Crystal; Space group; System; Theory; Remark; Result
zircon-type HfSiO4; -; (H_i + Si_Hf) complex, charge -1; DFT-r2SCAN; such values missed their lab check; "initial-state O 1s binding-energy shift from the perfect crystal (one atom 2.0 Å from the defect's centre) 0.78 eV; initial-state O 1s binding-energy shift from the perfect crystal (one atom 2.1 Å from the defect's centre, the lower in value of 2 sorts there) 0.82 eV; initial-state O 1s binding-energy shift from the perfect crystal (one atom 2.1 Å from the defect's centre, the higher in value of 2 sorts there) 0.93 eV; initial-state O 1s binding-energy shift from the perfect crystal (one atom 2.3 Å from the defect's centre) -1.56 eV; initial-state O 1s binding-energy shift from the perfect crystal (one atom 2.4 Å from the defect's centre, the lower in value of 2 sorts there) -1.66 eV; initial-state O 1s binding-energy shift from the perfect crystal (one atom 2.4 Å from the defect's centre, the higher in value of 2 sorts there) -0.86 eV"
β-Ga2O3; -; (H_i + Li_Ga) complex, charge -1, on the Ga site with 4 O at 1.84 to 1.87 Å; DFT-r2SCAN; such values missed their lab check; "initial-state O 1s binding-energy shift from the perfect crystal (one atom 1.2 Å from the defect's centre) 0.55 eV; initial-state O 1s binding-energy shift from the perfect crystal (one atom 2.1 Å from the defect's centre) -1.36 eV; initial-state O 1s binding-energy shift from the perfect crystal (mean over 2 atoms 2.5 Å from the defect's centre) -1.78 eV; initial-state O 1s binding-energy shift from the perfect crystal (mean over 2 atoms 2.7 Å from the defect's centre) -0.21 eV; initial-state O 1s binding-energy shift from the perfect crystal (mean over 2 atoms 3.7 Å from the defect's centre) -0.17 eV"
monoclinic ZrO2; P21/c; Nb on Zr's site next to Sc on Zr's site, charge 0; DFT-r2SCAN; such values missed their lab check; "initial-state O 1s binding-energy shift from the perfect crystal (one atom 3.0 Å from the defect's centre) 0.15 eV; initial-state O 1s binding-energy shift from the perfect crystal (one atom 3.2 Å from the defect's centre) 0.32 eV; initial-state O 1s binding-energy shift from the perfect crystal (one atom 3.6 Å from the defect's centre) 0.31 eV; initial-state O 1s binding-energy shift from the perfect crystal (one atom 3.8 Å from the defect's centre) -0.22 eV; initial-state O 1s binding-energy shift from the perfect crystal (one atom 4.0 Å from the defect's centre) -0.23 eV; initial-state O 1s binding-energy shift from the perfect crystal (one atom 4.1 Å from the defect's centre) 0.01 eV"
monoclinic HfO2; -; (Ti_Hf + Mg_Hf) complex, charge -2; DFT-r2SCAN; such values missed their lab check; initial-state O 1s binding-energy shift from the perfect crystal (one atom 4.1 Å from the defect's centre, the higher in value of 2 sorts there) -0.51 eV
α-quartz SiO2; -; (Li_i + Ga_Si) complex, charge 0; DFT-r2SCAN; such values missed their lab check; "initial-state O 1s binding-energy shift from the perfect crystal (mean over 2 atoms 1.3 Å from the defect's centre) -0.47 eV; initial-state O 1s binding-energy shift from the perfect crystal (one atom 2.7 Å from the defect's centre) -0.87 eV; initial-state Si 2p binding-energy shift from the perfect crystal (mean over 2 atoms 2.8 Å from the defect's centre) -0.28 eV; initial-state O 1s binding-energy shift from the perfect crystal (one atom 2.8 Å from the defect's centre) -0.88 eV; initial-state O 1s binding-energy shift from the perfect crystal (mean over 2 atoms 3.1 Å from the defect's centre) 0.77 eV; initial-state O 1s binding-energy shift from the perfect crystal (mean over 2 atoms 3.6 Å from the defect's centre) -0.02 eV"
antiferrodistortive SrTiO3; -; Cr_Ti center, charge +2; DFT-r2SCAN; "such values missed their lab check; metastable, as the same atoms form a lower defect"; initial-state O 1s binding-energy shift from the perfect crystal (one atom 4.4 Å from the defect's centre) 0.15 eV
rhombohedral perovskite LaAlO3; -; Zn_Al center, charge -1; DFT-r2SCAN; such values missed their lab check; initial-state O 1s binding-energy shift from the perfect crystal (mean over 6 atoms 2.0 Å from the defect's centre) -0.32 eV
magnesium oxide MgO; Fm-3m; (H_i + Na_Mg) complex, charge 0; DFT-r2SCAN; such values missed their lab check; "initial-state O 1s binding-energy shift from the perfect crystal (one atom 1.6 Å from the defect's centre) 2.35 eV; initial-state O 1s binding-energy shift from the perfect crystal (mean over 2 atoms 2.1 Å from the defect's centre) -0.21 eV; initial-state O 1s binding-energy shift from the perfect crystal (mean over 2 atoms 2.5 Å from the defect's centre) -0.43 eV; initial-state O 1s binding-energy shift from the perfect crystal (one atom 2.9 Å from the defect's centre) -0.52 eV; initial-state O 1s binding-energy shift from the perfect crystal (one atom 3.0 Å from the defect's centre) 0.20 eV"
hafnium zirconium oxide HfZrO4; Pc; (V_O + Ta_Hf) complex, polar orthorhombic phase, Hf and Zr in alternate (001) planes, charge -1, on the O site with 2 Hf at 2.12 to 2.24 Å and 2 Zr at 2.15 to 2.26 Å; DFT-r2SCAN; such values missed their lab check; "initial-state O 1s binding-energy shift from the perfect crystal (one atom 2.0 Å from the defect's centre, the lower in value of 2 sorts there) 0.32 eV; initial-state O 1s binding-energy shift from the perfect crystal (one atom 2.0 Å from the defect's centre, the higher in value of 2 sorts there) 0.48 eV; initial-state O 1s binding-energy shift from the perfect crystal (one atom 2.2 Å from the defect's centre) 0.03 eV; initial-state O 1s binding-energy shift from the perfect crystal (one atom 2.6 Å from the defect's centre) -0.06 eV; initial-state O 1s binding-energy shift from the perfect crystal (one atom 3.1 Å from the defect's centre) -0.13 eV; initial-state O 1s binding-energy shift from the perfect crystal (one atom 3.2 Å from the defect's centre, the 3rd highest in value of 3 sorts there) -0.37 eV"
cubic In2O3; -; (Zn_In + Zn_In) complex, charge 0, on the In site with 6 O at 2.13 to 2.23 Å; DFT-r2SCAN; such values missed their lab check; "initial-state O 1s binding-energy shift from the perfect crystal (one atom 3.1 Å from the defect's centre) -0.08 eV; initial-state O 1s binding-energy shift from the perfect crystal (one atom 3.3 Å from the defect's centre) 1.85 eV; initial-state O 1s binding-energy shift from the perfect crystal (one atom 3.5 Å from the defect's centre) -0.28 eV; initial-state O 1s binding-energy shift from the perfect crystal (one atom 3.8 Å from the defect's centre) 0.09 eV; initial-state O 1s binding-energy shift from the perfect crystal (one atom 5.8 Å from the defect's centre) 0.35 eV; initial-state O 1s binding-energy shift from the perfect crystal (one atom 6.0 Å from the defect's centre) 0.31 eV"
alpha-Al2O3; R-3c; Y on Al's site next to a vacancy of O, charge 0; DFT-r2SCAN; such values missed their lab check; "initial-state O 1s binding-energy shift from the perfect crystal (one atom 3.1 Å from the defect's centre, the higher in value of 2 sorts there) 0.10 eV; initial-state O 1s binding-energy shift from the perfect crystal (one atom 3.3 Å from the defect's centre, the lower in value of 2 sorts there) 0.03 eV; initial-state O 1s binding-energy shift from the perfect crystal (one atom 3.3 Å from the defect's centre, the higher in value of 2 sorts there) 0.12 eV; initial-state O 1s binding-energy shift from the perfect crystal (one atom 4.9 Å from the defect's centre) -0.24 eV"
ZrSiO4; I4_1/amd; (V_O + P_Si) complex, charge +1; DFT-r2SCAN; such values missed their lab check; "initial-state O 1s binding-energy shift from the perfect crystal (one atom 3.4 Å from the defect's centre) 0.25 eV; initial-state O 1s binding-energy shift from the perfect crystal (mean over 2 atoms 3.6 Å from the defect's centre) 0.30 eV; initial-state O 1s binding-energy shift from the perfect crystal (one atom 4.0 Å from the defect's centre) 0.45 eV; initial-state Si 2p binding-energy shift from the perfect crystal (one atom 4.6 Å from the defect's centre) 0.42 eV; initial-state O 1s binding-energy shift from the perfect crystal (one atom 4.8 Å from the defect's centre) 0.52 eV"
hexagonal La2O3; P-3m1; (Y_La + Si_La) complex, charge +1; DFT-r2SCAN; such values missed their lab check; "initial-state O 1s binding-energy shift from the perfect crystal (one atom 1.1 Å from the defect's centre) 0.74 eV; initial-state O 1s binding-energy shift from the perfect crystal (one atom 1.9 Å from the defect's centre) 0.46 eV; initial-state O 1s binding-energy shift from the perfect crystal (mean over 2 atoms 2.7 Å from the defect's centre) 0.14 eV; initial-state O 1s binding-energy shift from the perfect crystal (mean over 2 atoms 2.9 Å from the defect's centre) 0.61 eV; initial-state O 1s binding-energy shift from the perfect crystal (mean over 2 atoms 3.1 Å from the defect's centre) 0.14 eV; initial-state O 1s binding-energy shift from the perfect crystal (one atom 4.0 Å from the defect's centre) 0.21 eV"